compound & system & theory & remark & result \\
\hline
cleavage of CH3CH(CH3)OH* into CH3CH(CH2)OH* and H* on the (111) face of rhodium predosed with 2.5 Me-amd per square nanometre & 1.57 nm² cell, Me-amd: N,N'-dimethylacetamidinate & r2SCAN+rVV10//rev-vdW-DF2 & the same calculation in rev-vdW-DF2 missed its lab check on clean surfaces' barriers; the slab's lower magnetic state isn't used & activation energy (E_a) relative to the adsorbed reactant state 0.72 eV \\
the reaction Cu(P(CH3)3)(Cp)* → Cu(P(CH3)3)* + (Cp)* on Al-terminated θ-CuAl2(001) precovered with 16.4 H per nm² & 1.83 nm² cell & rev-vdW-DF2 & this method missed its lab check on clean surfaces' barriers; the surface itself rearranges; the layer rearranges into a higher form than its reference, and a lower one may exist; the saddle has no imaginary mode on a rigid slab; may include a further rebuilding of the surface & activation energy (E_a) relative to the adsorbed reactant state 0.29 eV \\
bond cleavage in H2O* to yield OH* and H* on Ru(0001) with an acetylacetonate adlayer of 2.5 ligands nm⁻² & 1.59 nm² cell, acac: acetylacetonate & rev-vdW-DF2 & this method missed its lab check on clean surfaces' barriers & activation energy (E_a) relative to the adsorbed reactant state 1.26 eV; reverse barrier referenced to the products adsorbed separately 1.25 eV \\
bond cleavage in HCOOH* to yield HCOO* and H* on Ir(111) with an acetylacetonate adlayer of 1.9 ligands nm⁻² & 1.61 nm² cell, acac: acetylacetonate & rev-vdW-DF2 & this method missed its lab check on clean surfaces' barriers & activation energy (E_a) relative to the adsorbed reactant state 0.35 eV; reverse barrier referenced to the products adsorbed separately 1.03 eV \\
reaction SiH3Cl* → SiH2Cl* + H* on Si-terminated CoSi2(111) precovered with 2.7 Me-amd per nm² & 1.49 nm² cell, Me-amd: N,N'-dimethylacetamidinate & r2SCAN+rVV10//rev-vdW-DF2 & the same calculation in rev-vdW-DF2 missed its lab check on clean surfaces' barriers; the layer has a lower arrangement that the search missed; DFT didn't follow the whole path & activation energy (E_a) relative to the adsorbed reactant state 0.41 eV \\
transfer of one hydrogen atom from HCOOH* to the surface, leaving COOH*, on Mo(321) initially covered with 2.4 Cp rings/nm² & in-plane cell area 1.67 nm² & RPBE//rev-vdW-DF2 & the layer has a lower arrangement that the search missed; the barrier may be far too high, as the path may not begin at the reactant's lowest pose & activation energy (E_a) relative to the adsorbed reactant state 0.56 eV; reverse barrier referenced to the products adsorbed separately 0.98 eV \\
the reaction CH2NH2* → CH2* + NH2* on Al-terminated NiAl(100) & - & RPBE//rev-vdW-DF2 & - & activation energy (E_a) relative to the adsorbed reactant state 1.28 eV \\
reaction Ru(acac)2(CO)2* → Ru(acac)2(CO)* + CO* on Al-terminated RuAl(100) precovered with 1.9 CH3CH(CH2)CH3 per nm² & 1.61 nm² cell, acac: acetylacetonate & RPBE//rev-vdW-DF2 & - & activation energy (E_a) relative to the adsorbed reactant state 1.40 eV; energy of the activated complex relative to the reactant in the gas phase 0.44 eV \\
Ta(NH3)I5* dissociation into TaI5* + NH3* on the nitrogen-terminated (10-11) surface of ε-TaN & - & optB88-vdW//rev-vdW-DF2 & the same calculation in rev-vdW-DF2 missed its lab check; the path may rise further; only an estimate, as no saddle converged; a reactant or product has no intact minimum; further bonds break past the saddle & activation energy (E_a) relative to the adsorbed reactant state 0.02 eV \\
the reaction Ti(N(CH3)2)2Cl* → Ti(N(CH3)2)Cl* + N(CH3)2* on Si/Ti-terminated C54-TiSi2(131) (axes a < b < c) & - & RPBE//rev-vdW-DF2 & - & activation energy (E_a) relative to the adsorbed reactant state 1.08 eV \\
bond scission of adsorbed SiI2N(CH3)2 that gives N(CH3)2* and SiI2* on the Si-terminated (110) surface of Mo5Si3 & - & RPBE//rev-vdW-DF2 & - & activation energy (E_a) relative to the adsorbed reactant state 0.30 eV \\
reaction Al(N(CH3)2)(EtCp)* → Al(EtCp)* + N(CH3)2* on Al-terminated Ni2Al3(10-11) & - & r2SCAN+rVV10//rev-vdW-DF2 & the same calculation in rev-vdW-DF2 missed its lab check & activation energy (E_a) relative to the adsorbed reactant state 0.78 eV \\
fragmentation of surface-bound Si3H8 into surface-bound SiH3SiH2 and SiH3 on silicon-terminated Mo3Si(110) with 8.9 predeposited silicon atoms per square nanometer & in-plane cell area 1.35 nm² & r2SCAN+rVV10//rev-vdW-DF2 & the same calculation in rev-vdW-DF2 missed its lab check on clean surfaces' barriers & activation energy (E_a) relative to the adsorbed reactant state 0.71 eV; reverse barrier referenced to the products adsorbed separately 2.19 eV; energy of the activated complex relative to the reactant in the gas phase 0.17 eV \\
reaction HfHCpCl* → HfHCl* + (Cp)* on Hf/N-terminated HfN(100) & - & r2SCAN+rVV10//rev-vdW-DF2 & the same calculation in rev-vdW-DF2 missed its lab check; close to its periodic image, so may depend on the cell's size; a much lower path may exist; DFT didn't follow the whole path & activation energy (E_a) relative to the adsorbed reactant state 1.54 eV \\
SiHCl3* → SiHCl2* + Cl* over RuSi(110) in the CsCl structure type, Ru/Si-terminated, carrying 16.5 Ru/nm² & in-plane cell area 0.97 nm² & r2SCAN+rVV10//rev-vdW-DF2 & the same calculation in rev-vdW-DF2 missed its lab check on clean surfaces' barriers; the program warned about an electronic state; an adsorbed state may be short-lived; it may split as it lands; the saddle is mainly another motion than the bond's breaking; further bonds break past the saddle & activation energy (E_a) relative to the adsorbed reactant state 0.08 eV \\